DFT results

Sc8As4Se3 [C2/m, No. 12]
functional: isotropic Eliashberg theory in r²SCAN
superconducting critical temperature Tc (isotropic Migdal–Eliashberg, r2SCAN, with any spin–orbit coupling correction): 0.0 K

Ni2Zn3Si [Fd-3m]
functional: isotropic Eliashberg theory in r²SCAN
superconducting critical temperature Tc (isotropic Migdal–Eliashberg, r2SCAN, with any spin–orbit coupling correction): 0.0 K

TiCr2 [Fd-3m]
functional: isotropic Eliashberg theory in r²SCAN
superconducting critical temperature Tc (isotropic Migdal–Eliashberg, r2SCAN, with any spin–orbit coupling correction): 0.0 K

NdRu2B2 [Fddd]
functional: isotropic Eliashberg theory in r²SCAN
superconducting critical temperature Tc (isotropic Migdal–Eliashberg, r2SCAN, with any spin–orbit coupling correction): 1.0 K

Ti3Ru [Immm]
functional: isotropic Eliashberg theory in r²SCAN
superconducting critical temperature Tc (isotropic Migdal–Eliashberg, r2SCAN, with any spin–orbit coupling correction): 6.1 K

KNi2Ga9 [P-62m, No. 189], spin-orbit: if heavy
functional: isotropic Eliashberg theory in r²SCAN
superconducting critical temperature Tc (isotropic Migdal–Eliashberg, r2SCAN, with any spin–orbit coupling correction): 1.1 K

SrMg2Zn3 [P6/mmm, No. 191], spin-orbit: if heavy
functional: isotropic Eliashberg theory in r²SCAN
superconducting critical temperature Tc (isotropic Migdal–Eliashberg, r2SCAN, with any spin–orbit coupling correction): 1.8 K

ScAl2Ge [I4/mmm, No. 139]
functional: isotropic Eliashberg theory in r²SCAN
superconducting critical temperature Tc (isotropic Migdal–Eliashberg, r2SCAN, with any spin–orbit coupling correction): 0.0 K

Y2AlGe3 [Pnma, No. 62]
functional: isotropic Eliashberg theory in r²SCAN
superconducting critical temperature Tc (isotropic Migdal–Eliashberg, r2SCAN, with any spin–orbit coupling correction): 3.6 K

KPd2In3 [Cmcm, No. 63]
functional: isotropic Eliashberg theory in r²SCAN
superconducting critical temperature Tc (isotropic Migdal–Eliashberg, r2SCAN, with any spin–orbit coupling correction): 0.2 K

Sc3SiSe2 [C2/c, No. 15]
functional: isotropic Eliashberg theory in r²SCAN
superconducting critical temperature Tc (isotropic Migdal–Eliashberg, r2SCAN, with any spin–orbit coupling correction): 0.0 K

Th2PbC [P63/mmc, No. 194], spin-orbit: if heavy
functional: Eliashberg theory (on r²SCAN's linear response, with PBEsol's spin-orbit correction)
superconducting critical temperature Tc (isotropic Migdal–Eliashberg, r2SCAN, with any spin–orbit coupling correction): 3.8 K
Tc (anisotropic Eliashberg, r2SCAN, any SOC correction included): 4.7 K
EPC constant λ: 1.05
ω_log: 5.58 meV
Sommerfeld constant from r2SCAN with any spin-orbit coupling correction included: 10.49 mJ/(mol K²)
clean-limit λL (r2SCAN, SOC-corrected where applicable): 77 nm

ZrTi3As4 [P3m1]
functional: isotropic Eliashberg theory in r²SCAN
superconducting critical temperature Tc (isotropic Migdal–Eliashberg, r2SCAN, with any spin–orbit coupling correction): 0.0 K

Sc3Ni3Zn [Cmcm, No. 63]
functional: isotropic Eliashberg theory in r²SCAN
superconducting critical temperature Tc (isotropic Migdal–Eliashberg, r2SCAN, with any spin–orbit coupling correction): 0.0 K

CaCu4P2 [P42/mnm]
functional: isotropic Eliashberg theory in r²SCAN
superconducting critical temperature Tc (isotropic Migdal–Eliashberg, r2SCAN, with any spin–orbit coupling correction): 0.0 K

Sr3In2Ge [Cmcm, No. 63]
functional: isotropic Eliashberg theory in r²SCAN
superconducting critical temperature Tc (isotropic Migdal–Eliashberg, r2SCAN, with any spin–orbit coupling correction): 0.0 K